Simulation summary

HSE06+D3 predicts that U3Si (I4/mcm) has a ΔE<sub>f</sub> of -0.30 eV per atom. Measurements on U3Si (I4/mcm) find a formation enthalpy of -22 kcal/mol, or -0.239 eV/atom (298 K).